Calculations on a Cl atom (bonded to Al of the surface; one of 2 alike) of the adsorbed product of the step SiH2Cl* → SiH2* + Cl* (earlier: SiH2Cl2 dissociates at its bond to Cl) on uncovered (111) face of aluminum (coverage 0.91 per nm²) with r2SCAN+rVV10 (remark: the product may have lower forms) yield a bond length Cl-Al (to the surface) of 2.19 Å and a height above the adsorbate-free surface's top heavy atom of 2.5 Å.
With r2SCAN+rVV10, we obtain for a Cl atom (in AlCl2; bonded to Al) of the adsorbed product of the step O-H* + AlCl3 → O-AlCl2* + HCl on monoclinic HfO₂(001) hydroxylated to 7.6 bridged OH groups/nm² (coverage 0.95 per nm²) (remark: the product may have lower forms) a bond length Cl-Al of 2.14 Å and a height above the adsorbate-free surface's top heavy atom of 2.7 Å.
With r2SCAN+rVV10, we obtain for a Cl atom (bonded to Al, and to Ge of the surface) of intact adsorbed AlMe2Cl on bare Ge(100), with buckled dimers (p(2×2)) (coverage 0.78 per nm²) (remark: at best metastable, as a reacted form is lower) a bond length Cl-Al of 2.37 Å, a bond length Cl-Ge (to the surface) of 2.42 Å and a height above the adsorbate-free surface's top heavy atom of 1.5 Å.